GaAs(110) surface carrying 17.7 adsorbed fluorine atoms per nm², with no adsorbates beforehand, reaction 1/2 F2(g) → F(surface), simulation cell with a 1.35 nm² cross-section parallel to the surface by HSE06//r²SCAN+rVV10 (remark: r2SCAN+rVV10 missed its lab check on metals; a rebuilt layer, which a real surface needn't reach) => mean reaction energy (from zero up to this coverage) -3.26 eV, mean reaction energy (from 13.3 per nm² up to this coverage) -3.02 eV
4H-polytype SiC(0001) with a single H on each top Si atom, after it has adsorbed 12.2 H per nm², reaction H(g) → H(surface), simulation cell with a 0.98 nm² cross-section parallel to the surface by rev-vdW-DF2//r²SCAN+rVV10 (remark: r2SCAN+rVV10 missed its lab check on metals; a rebuilt layer, which a real surface needn't reach; on the hexagonally stacked one of this polytype's two terraces) => mean reaction energy (from zero up to this coverage) -2.25 eV
clean Nb(110) surface after uptake of 4.3 S atoms/nm², reaction 1/2 S2(g) → S(surface), simulation cell with a 0.92 nm² cross-section parallel to the surface by rev-vdW-DF2//r²SCAN+rVV10 (remark: r2SCAN+rVV10 missed its lab check) => mean reaction energy (from zero up to this coverage) -4.14 eV, mean reaction energy (from 3.3 per nm² up to this coverage) -4.10 eV
initially bare Si(111), with adatoms and rest atoms (2×2), after adsorbing 5.2 Br per nm², reaction Br(g) → Br(surface), 1.53 nm² cell by r²SCAN+rVV10 (remark: this method missed its lab check on metals; a rebuilt layer, which a real surface needn't reach) => mean reaction energy (from zero up to this coverage) -3.55 eV
fluorinated m-HfO2 (001) surface, bridging F density 7.6 nm⁻², following replacement of 3.8 O nm⁻² at 2 F per O, reaction O(surface) + 2 HF(g) → 2 F(surface) + H2O(g), simulation cell with a 1.05 nm² cross-section parallel to the surface by rev-vdW-DF2//r²SCAN+rVV10 (remark: not checked against measurements; the starting surface has a lower form) => mean reaction energy (from zero up to this coverage) -1.59 eV, mean reaction energy (from 2.8 per nm² up to this coverage) -1.48 eV
clean Ru(10-10) surface after uptake of 6.5 Br atoms/nm², reaction HBr(g) → Br(surface) + 1/2 H2(g), simulation cell with a 0.92 nm² cross-section parallel to the surface by r²SCAN+rVV10 (remark: this method missed its lab check; r2SCAN+rVV10's magnetism here may be an artefact) => mean reaction energy (from zero up to this coverage) -2.03 eV
clean Ir(100) surface after uptake of 6.8 O atoms/nm², reaction O(g) → O(surface), simulation cell with a 1.18 nm² cross-section parallel to the surface by rev-vdW-DF2//r²SCAN+rVV10 (remark: r2SCAN+rVV10 missed its lab check) => mean reaction energy (from zero up to this coverage) -5.20 eV
hydroxylated bixbyite Y2O3(111), with 3.1 bridging OH per nm², after replacing 1.0 OH per nm² by Br, reaction OH(surface) + 1/2 Br2(g) → Br(surface) + 1/2 O2(g) + 1/2 H2(g), 1.94 nm² cell by RPBE//r²SCAN+rVV10 (remark: not checked against measurements) => mean reaction energy (from zero up to this coverage) 0.89 eV
ZrN(100) surface carrying 19.1 adsorbed oxygen atoms per nm², with no adsorbates beforehand, reaction 1/2 O2(g) → O(surface), simulation cell with a 0.84 nm² cross-section parallel to the surface by rev-vdW-DF2//r²SCAN+rVV10 (remark: not checked against measurements; a rebuilt layer, which a real surface needn't reach; the slab may be too thin) => mean reaction energy (from zero up to this coverage) -3.41 eV, mean reaction energy (from 14.3 per nm² up to this coverage) -2.91 eV
initially bare W(110), after adsorbing 3.5 S per nm², reaction H2S(g) → S(surface) + H2(g), 0.85 nm² cell by r²SCAN+rVV10 (remark: this method missed its lab check) => mean reaction energy (from zero up to this coverage) -3.39 eV
clean Ag(111) surface after uptake of 6.9 Br atoms/nm², reaction 1/2 Br2(g) → Br(surface), simulation cell with a 0.86 nm² cross-section parallel to the surface by RPBE//r²SCAN+rVV10 (remark: r2SCAN+rVV10 missed its lab check; a rebuilt layer, which a real surface needn't reach) => mean reaction energy (from zero up to this coverage) -0.90 eV, mean reaction energy (from 4.6 per nm² up to this coverage) -0.37 eV
GaN(10-10) with one NH2 on each top Ga and one H on each top N, after 4.1 NH2 per nm² are replaced by Cl, reaction NH2(surface) + 1/2 Cl2(g) → Cl(surface) + 1/2 N2(g) + H2(g), simulation cell with a 0.99 nm² cross-section parallel to the surface by rev-vdW-DF2//r²SCAN+rVV10 (remark: not checked against measurements) => mean reaction energy (from zero up to this coverage) -1.02 eV
Ge(111), with one H on each top Ge atom, after adsorbing 9.6 H per nm², reaction H(g) → H(surface), 1.25 nm² cell by HSE06//r²SCAN+rVV10 (remark: r2SCAN+rVV10 missed its lab check on metals; a rebuilt layer, which a real surface needn't reach) => mean reaction energy (from zero up to this coverage) -2.07 eV
AlN(10-10) surface carrying 8.6 adsorbed chlorine atoms per nm², with no adsorbates beforehand, reaction 1/2 Cl2(g) → Cl(surface), simulation cell with a 0.93 nm² cross-section parallel to the surface by HSE06//r²SCAN+rVV10 (remark: not checked against measurements; a rebuilt layer, which a real surface needn't reach) => mean reaction energy (from zero up to this coverage) -1.71 eV, mean reaction energy (from 6.5 per nm² up to this coverage) -0.49 eV
initially bare α-Al2O3(1-102), after replacing 8.2 O per nm² by S, reaction O(surface) + 1/2 S2(g) → S(surface) + 1/2 O2(g), 1.22 nm² cell by RPBE//r²SCAN+rVV10 (remark: not checked against measurements; a rebuilt layer, which a real surface needn't reach) => mean reaction energy (from zero up to this coverage) 2.01 eV
fluorinated anatase TiO2(001), with 4.7 terminal F per nm², after replacing 3.1 O per nm² by 2 F each, reaction O(surface) + 2 HF(g) → 2 F(surface) + H2O(g), 1.28 nm² cell by HSE06//r²SCAN+rVV10 (remark: not checked against measurements; a rebuilt layer, which a real surface needn't reach) => mean reaction energy (from zero up to this coverage) -1.14 eV, mean reaction energy (from 2.3 per nm² up to this coverage) -1.21 eV
HBr-covered hexagonal La2O3(0001) (5.8 HBr per nm², starting from the bare surface), reaction HBr(g) → HBr(surface, split or whole), simulation cell with a 1.20 nm² cross-section parallel to the surface by HSE06//r²SCAN+rVV10 (remark: not checked against measurements; a rebuilt layer, which a real surface needn't reach) => mean reaction energy (from zero up to this coverage) -1.99 eV, mean reaction energy (from 3.3 per nm² up to this coverage) -1.58 eV
initially bare Au(100), after adsorbing 3.0 I per nm², reaction I(g) → I(surface), 1.34 nm² cell by RPBE//r²SCAN+rVV10 (remark: r2SCAN+rVV10 missed its lab check) => mean reaction energy (from zero up to this coverage) -1.72 eV
initially pristine α-MoO3(010) with HCl adsorbed at 5.4 nm⁻², reaction HCl(g) → HCl(surface, split or whole), simulation cell with a 1.29 nm² cross-section parallel to the surface by HSE06//r²SCAN+rVV10 (remark: not checked against measurements; a rebuilt layer, which a real surface needn't reach; the slab may be too thin) => mean reaction energy (from zero up to this coverage) -0.22 eV, mean reaction energy (from 3.1 per nm² up to this coverage) -0.28 eV
hydroxyl-terminated MgO(111) slab (13.1 bridging OH/nm²) that has adsorbed 8.7 HCl/nm², reaction HCl(g) → HCl(surface, split or whole), simulation cell with a 0.92 nm² cross-section parallel to the surface by HSE06//r²SCAN+rVV10 (remark: not checked against measurements; a rebuilt layer, which a real surface needn't reach) => mean reaction energy (from zero up to this coverage) -0.60 eV, mean reaction energy (from 6.6 per nm² up to this coverage) -0.41 eV
TiN(100) surface carrying 16.8 adsorbed sulfur atoms per nm², with no adsorbates beforehand, reaction 1/2 S2(g) → S(surface), simulation cell with a 0.71 nm² cross-section parallel to the surface by r²SCAN+rVV10 (remark: not checked against measurements; a rebuilt layer, which a real surface needn't reach; the slab may be too thin) => mean reaction energy (from zero up to this coverage) -0.94 eV, mean reaction energy (from 11.2 per nm² up to this coverage) -0.33 eV
initially bare InP(110), after adsorbing 8.2 I per nm², reaction 1/2 I2(g) → I(surface), 1.47 nm² cell by r²SCAN+rVV10 (remark: this method missed its lab check on metals; a rebuilt layer, which a real surface needn't reach) => mean reaction energy (from zero up to this coverage) -1.23 eV, mean reaction energy (from 5.4 per nm² up to this coverage) -0.90 eV
(111) surface of CoSi2, terminated by a Si-Co-Si trilayer and initially bare, after adsorbing 12.8 O per square nanometre, reaction O(g) → O(surface), simulation cell with a 1.10 nm² cross-section parallel to the surface by rev-vdW-DF2//r²SCAN+rVV10 (remark: not checked against measurements; a rebuilt layer, which a real surface needn't reach) => mean reaction energy (from zero up to this coverage) -7.02 eV
tetragonal SrTiO3(001), SrO-ended, hydroxylated and restructured, bearing OH bridged between two Sr as well as lattice OH, with 5.0 HCl nm⁻² adsorbed, reaction HCl(g) → HCl(surface, split or whole), simulation cell with a 1.21 nm² cross-section parallel to the surface by (RPA+rSE)@PBEsol//r²SCAN+rVV10 (remark: not checked against measurements; a rebuilt layer, which a real surface needn't reach; rSE may overbind here) => mean reaction energy (from zero up to this coverage) -1.65 eV
clean Pd(111) surface after uptake of 5.1 Cl atoms/nm², reaction Cl(g) → Cl(surface), simulation cell with a 0.79 nm² cross-section parallel to the surface by rev-vdW-DF2//r²SCAN+rVV10 (remark: r2SCAN+rVV10 missed its lab check; its electronic state is in doubt; r2SCAN+rVV10's magnetism here may be an artefact) => mean reaction energy (from zero up to this coverage) -3.20 eV
NbN(100) surface carrying 7.7 adsorbed hydrogen atoms per nm², with no adsorbates beforehand, reaction H(g) → H(surface), simulation cell with a 0.78 nm² cross-section parallel to the surface by RPBE//r²SCAN+rVV10 (remark: not checked against measurements; a rebuilt layer, which a real surface needn't reach) => mean reaction energy (from zero up to this coverage) -2.26 eV
TiSi2(C54)(001), rearranged from the bare surface, at 0.6 adsorbed Br per nm², reaction HBr(g) → Br(surface) + 1/2 H2(g), simulation cell with a 1.57 nm² cross-section parallel to the surface by r²SCAN+rVV10 (remark: not checked against measurements; a rebuilt layer, which a real surface needn't reach) => mean reaction energy (from zero up to this coverage) -2.04 eV
β-Si3N4(0001) bearing 6.0 NH2 and 6.0 NH per nm², following the adsorption of 0.7 HF per nm², reaction HF(g) → HF(surface, split or whole), simulation cell with a 1.50 nm² cross-section parallel to the surface by r²SCAN+rVV10 (remark: not checked against measurements) => mean reaction energy (from zero up to this coverage) -1.30 eV
initially bare α-quartz SiO2(0001), closed by siloxane bridges, after adsorbing 3.5 HBr per nm², reaction HBr(g) → HBr(surface, split or whole), 1.44 nm² cell by RPBE//r²SCAN+rVV10 (remark: not checked against measurements; a rebuilt layer, which a real surface needn't reach) => mean reaction energy (from 2.8 per nm² up to this coverage) -0.22 eV
clean Rh(100) surface after uptake of 10.5 Cl atoms/nm², reaction Cl(g) → Cl(surface), simulation cell with a 1.15 nm² cross-section parallel to the surface by r²SCAN+rVV10 (remark: this method missed its lab check; its electronic state is in doubt; r2SCAN+rVV10's magnetism here may be an artefact) => mean reaction energy (from zero up to this coverage) -3.35 eV
diamond(111), with one H on each top C atom, after replacing 18.3 H per nm² by F, reaction H(surface) + HF(g) → F(surface) + H2(g), simulation cell with a 0.88 nm² cross-section parallel to the surface by RPBE//r²SCAN+rVV10 (remark: r2SCAN+rVV10 missed its lab check on metals) => mean reaction energy (from zero up to this coverage) 1.41 eV, mean reaction energy (from 13.7 per nm² up to this coverage) 1.93 eV
hydroxylated monoclinic ZrO2(001), with 7.5 bridging OH per nm², after replacing 0.9 OH per nm² by F, reaction OH(surface) + HF(g) → F(surface) + H2O(g), 1.07 nm² cell by r²SCAN+rVV10 (remark: not checked against measurements) => mean reaction energy (from zero up to this coverage) -0.49 eV